Calculated properties

crystal, space group, case, functional, remark, result
oxidative addition reaction RhCl(CO) + HF → RhHClF(CO) in the gas phase, -, -, transition-state theory with Eckart tunneling on CCSD(T)//ωB97X-D3(BJ), "the same calculation in ωB97M-V missed its lab check on rates; needs a change of spin, so may be far slower; another path, which needs no crossing of spins, may set the rate; may be far slower at low pressure; its basis overbinds saddles with such heavy atoms, so the barrier is probably too low", log10 of the high-pressure-limit rate constant (cm³ molecule⁻¹ s⁻¹) for the singlet pathway at 100 °C -18.1; log10 of the high-pressure-limit rate constant (cm³ molecule⁻¹ s⁻¹) for the singlet pathway at 200 °C -16.9; log10 of the high-pressure-limit rate constant (cm³ molecule⁻¹ s⁻¹) for the singlet pathway at 300 °C -16.1; log10 of the high-pressure-limit rate constant (cm³ molecule⁻¹ s⁻¹) for the singlet pathway at 400 °C -15.5
amorphous phase of In-Ga-Zn-O with 1:4:1 cation stoichiometry, -, "In atom (bonded to 6 O; 2.71 Å from the defect) at interstitial H (charge -1; as a hydroxyl; nearest metals Ga at 2.5 Å, Zn at 2.7 Å, In at 2.7 Å, Ga at 3.0 Å and In at 3.0 Å)", r2SCAN, "not checked against measurements; a learned potential made the glass; it may ionize in a larger cell; metals trap two of the electrons, and in HSE06 such forms are almost never as stable as charge +1; includes a lasting rearrangement of the glass; without the cell's charged background, about 0.2 eV higher per unit of positive charge; with the core hole its sign may differ", In 1s BE shift (initial state only) vs. mean In BE of the defect-free film -0.40 eV; initial-state indium 1s core-electron binding energy minus that of the same atom without the defect -0.10 eV
Sc2O3 (bulk), Ia-3, etch reaction 1/2 Sc2O3(s) + 3 CH3COOH(g) → Sc(CH3COO)3(g) + 1.5 H2O(g), rev-vdW-DF2//r²SCAN+rVV10, only r2SCAN+rVV10 has a lab check's verdict, overall reaction energy per atom removed 0.51 eV
β-gallium(III) oxide, C2/m, "complex of an In atom occupying a Ga lattice site and an O vacancy, energetically preferred configuration in each charge state", HSE06, not checked against measurements, "change in defect formation energy at -1.5% volumetric strain under hydrostatic deformation, charge state 0 56 meV; change in defect formation energy at +1.5% volumetric strain under hydrostatic deformation, charge state 0 -64 meV; formation energy at -2% (001) biaxial strain relative to the unstrained crystal, q = 0 3 meV; formation energy at +2% (001) biaxial strain relative to the unstrained crystal, q = 0 -38 meV; strain-induced shift in formation energy for charge state q = 0, uniaxial stress along [100], ε = -1% 42 meV; strain-induced shift in formation energy for charge state q = 0, uniaxial stress along [100], ε = +1% -48 meV"
interstitial O near the monoclinic ZrO2(001)/amorphous SiO2 interface, -, "2.4 Å into the monoclinic ZrO2 from interface 1, bonded to 1 O at charge +2, bonded to 1 Si + 1 Zr at charge -2", HISS, one site in one model; a metastable level in HSE06; includes a wider rearrangement of the stack; the defect moves or rebonds away from this site; not converged with the cell's size; its depth differs with its charge; the same calculation in HSE06 missed its lab check, Fermi level above the monoclinic ZrO2 VBM at which charge states +2 and +1 have equal formation energy 3.77 eV
sapphire (aluminum oxide), -, "complex of an Y atom occupying an Al lattice site and interstitial O, charge +1, spin 1/2, about C1 symmetry, nucleus: O with 3 Al at 1.82 to 1.95 Å and 1 Y at 2.08 Å, 2.38 Å from the atom with the most spin", r²SCAN on HSE06 geometries, -, quadrupolar coupling constant χ of oxygen-17 2.82 MHz; net spin within the atom's Voronoi cell 0.031 electrons
(111) face of bare iridium, -, "ordered monolayer of the carboxylic acid C13H26O2 (R-COOH → RCOO* + ½ H2, R = dodecyl)", optB88-vdW on rev-vdW-DF2 geometries, this kind of calculation missed its lab check, "most stable coverage by energy per molecule (among 3.93, 4.49 and 5.24) 4.49 molecules/nm²"
inward migration of phosphorus at the Al/Ir-terminated (110) surface of IrAl, -, "areal density 2.0 P nm⁻², inward hop from the lowest-energy on-surface site to the lowest-energy site between 2.15 and 4.3 Å deep", RPBE + harmonic transition-state theory on rescaled rev-vdW-DF2 geometries and vibrations, "not checked against measurements; a whole plane shifted sideways, so it may depend on the slab's size; a lower route may have been missed; rough, as the saddle is mainly a motion of other atoms; the saddle leads to a state with a displaced host atom", "log₁₀ k (T = 200 °C, k in s⁻¹) -50.9; log₁₀ k (T = 300 °C, k in s⁻¹) -39.8; log₁₀ k (T = 400 °C, k in s⁻¹) -32.0"
a free-standing (10-10) film of 6 cation layers cut from wurtzite (P63mc) AlN, -, "3×2 cell, bare, doped with 1 La for Al per 92 Å² cell, dopants in the outermost cation layer", r²SCAN+rVV10, this method missed its lab check, segregation energy E_seg relative to the centre of the film (negative if favourable) -4.327 eV per La
amorphous In-Ga-Zn oxide (In:Ga:Zn = 1:1:4), -, "In atom (neighbours O at 2.02, 2.05, 2.09 and 2.12 Å; nearest metal Zn at 3.06 Å; 2.63 Å from the defect) at an O vacancy (charge +2; the missing O was bonded to 1 In, 1 Ga and 2 Zn; nearest metals Zn at 2.6 Å, In at 2.6 Å, Ga at 2.7 Å, Zn at 2.8 Å and Ga at 3.2 Å)", LAK on r²SCAN geometries, "such values missed their lab check, which had only other elements; a learned potential made the glass", C_Q(¹¹⁵In) 268 MHz; quadrupolar asymmetry parameter ηQ 0.37
gaseous VCl3(NEt2), -, name: trichloro(diethylamido)vanadium, ωB97M-V without VV10//ωB97X-D3(BJ), not checked against measurements, "α_iso (static, electronic) 21.1 Å^3"
adsorbate-free Re(0001), -, "reaction ZnEt2 → ZnEt* + Et* (dissociative adsorption), periodic surface cell, 1.05 nm²", rev-vdW-DF2//r²SCAN+rVV10, not checked against measurements, "reaction energy ΔE, separated reactants → product -2.08 eV; energy of the product at the best site found, relative to the separated reactants -2.46 eV"
reaction PtF6* + Si* → PtF5* + SiF* on the Pt(111) surface, -, -, RPBE//rev-vdW-DF2, this method puts whole depositions too far uphill, ΔE_rxn (species adsorbed separately) -2.55 eV
amorphous phase of In-Ga-Zn-O with 3:1:2 cation stoichiometry, -, "O atom (of a hydroxyl; neighbours In at 2.08 Å (which has 6 O), In at 2.13 Å (6 O), Zn at 2.15 Å (5 O); H at 1.005 Å; 1.01 Å from the defect) at interstitial H (charge +1; as a hydroxyl; nearest metals In at 2.5 Å, Ga at 2.5 Å, In at 2.6 Å, In at 2.7 Å and Zn at 2.8 Å)", LAK ΔSCF on r²SCAN geometries, "a learned potential made the glass; without the cell's charged background, about 0.2 eV higher per unit of positive charge", ΔBE(O 1s) relative to the O mean in the defect-free film 1.28 eV
"aqueous conversion of [Zr(C3H6NO3)(OH)3(H2O)2] (capped octahedral, singlet, ligand bound by 1 amine N and 1 carboxyl O, protonated at alcohol O) to [Zr(C3H6NO3)(OH)3(H2O)] (octahedral, singlet, ligand bound by 1 amine N and 1 carboxyl O, protonated at alcohol O)", -, "balanced by liquid water; ligand, in any protonation state: L-serinate", ωB97M-V/SMD//B3LYP-D4 with 12 explicit outer waters and a learned potential's vibrations, not checked against measurements; unsure by about 10 kJ/mol, Gibbs energy change under standard-state conditions at 25 °C 6.0 kJ/mol
rutile germania, -, Fe atom occupying a Ge lattice site, DD-RSH-CAM, a further charge may be stable; this method missed its lab check, highest stable charge state 1 e; lowest value of q among the stable charge states -1 e
α-cristobalite SiO2(101) with 4.9 single silanols per nm², -, "band of the bend of OH bonded to La (one mode per cell) at the reacting site after the step La-O-H* + HfCl4 → La-O-HfCl3* + HCl (earlier: LaCp3 binds at O-H and loses Cp as CpH, then H2O replaces the grafted group's Cp with OH, releasing CpH (twice)), 1.6 nm² cell", r²SCAN+rVV10, "not checked against measurements; the product may have lower forms; less sure, as it couples to atoms that were held", out-of-plane IR intensity per cell 0.9 km/mol
α-gallium(III) nitride, -, "complex of a Be atom occupying a Ga lattice site and a Mn atom occupying a Ga lattice site, charge -1, spin 2, about Cs symmetry, nucleus: Ga with 4 N at 1.92 to 1.96 Å, 3.23 Å from the atom with the most spin, mean of 2 alike", HSE06, -, ⁶⁹Ga quadrupolar coupling constant CQ -5.93 MHz; electric field gradient asymmetry parameter 0.60; net spin within the atom's Voronoi cell 0.008 electrons; s-orbital spin population in the atom's PAW sphere 0.002 electrons; atomic p spin population ρp (PAW sphere) 0.003 electrons; d contribution to the site's PAW-sphere spin magnetisation 0.002 electrons
substitutional N on the C site with added H near the SiO2/4H-SiC{0001} interface, -, "3.9 Å from the SiO2/4H-SiC(0001) Si-face interface (interface 1), on the 4H-SiC side", HSE06, one site in one model; the passivant doesn't stay bonded at the defect, "net spin moment, q = 0 0.00 μ_B"
the reaction Si2H6* → 2 SiH3* on Ni-terminated δ-Ni2Si(100) (axes b < a < c) precovered with 2.9 CH2CHCH2 per nm², -, 1.05 nm² cell, rev-vdW-DF2, "this method missed its lab check on clean surfaces' barriers; the layer rearranges into a higher form than its reference, and a lower one may exist; it may split as it lands; only an estimate, as no saddle converged", reaction barrier measured from the adsorbed reactant 0.77 eV
amorphous Ga-Zn oxide (Ga:Zn = 1:2), -, "Zn atom (neighbours O at 1.93, 1.98 and 2.02 Å; H at 1.69 Å; nearest metal Zn at 2.86 Å; 1.69 Å from the defect) at an O vacancy holding one H (charge 0; as H on metal; the missing O was bonded to 1 Ga and 2 Zn; nearest metals Zn at 1.2 Å, Ga at 1.7 Å, Zn at 2.5 Å, Zn at 3.3 Å and Ga at 3.4 Å)", HSE06 on r²SCAN geometries, not checked against measurements; a learned potential made the glass; it may ionize in a larger cell; the isotropic part lacks core polarization; this form is never the stable one in HSE06, a_iso(⁶⁷Zn) 78.0 MHz; zinc-67 principal hyperfine parameter A of smallest magnitude 71.0 MHz; intermediate-magnitude ⁶⁷Zn A-tensor principal component 72.9 MHz; ⁶⁷Zn hyperfine tensor eigenvalue of greatest magnitude 90.1 MHz
amorphous In-Zn-O with In:Zn = 5:1, -, "O atom (neighbours In at 2.15 Å (which has 5 O), In at 2.19 Å (6 O), In at 2.19 Å (6 O), In at 2.38 Å (6 O); 3.39 Å from the defect) at an O vacancy holding one H (charge +1; as H on metal; the missing O was bonded to 2 In and 1 Zn; nearest metals Zn at 1.9 Å, In at 2.2 Å, In at 2.6 Å, Zn at 2.7 Å and In at 3.3 Å)", r2SCAN, "not checked against measurements; a learned potential made the glass; includes a lasting rearrangement of the glass; without the cell's charged background, about 0.2 eV higher per unit of positive charge; with the core hole its sign may differ", O 1s BE shift (initial state only) vs. mean O BE of the defect-free film -0.13 eV; initial-state oxygen 1s core-electron binding energy minus that of the same atom without the defect 0.37 eV
clean (111) surface of aluminum, -, "surface Al atom (bonded to 6 Al, and to F of the adsorbate; 0.3 Å above the adsorbate-free surface's top heavy atom; one of 2 alike) beside the adsorbed product of the step WF6 → WF5* + F*, coverage = 0.91/nm2", r²SCAN ΔSCF on r²SCAN+rVV10 geometries, "its lab check passed, but had no case like this; the product may have lower forms", "BE(Al 2p3/2) relative to the Fermi edge with single-line experimental calibration 73.30 eV; Al 2p3/2 CLS relative to the substrate component 0.65 eV; Al 2p3/2 CLS in the initial-state approximation, relative to the substrate peak 0.54 eV; final-state (screening) contribution to the Al 2p3/2 binding energy shift from the substrate line 0.11 eV"
a single Mg adatom at an A step (with a square microfacet) of Hf(0001), -, -, transition-state theory on r²SCAN+rVV10 with PBEsol's prefactor, "this method missed its lab check on barriers; the program warned about an electronic state; the slab's magnetism may be an artefact; only a scale, as the barrier is under 3 kT", per-path rate constant for adatom hopping on the terrace at 400 °C 1.7e+11 s⁻¹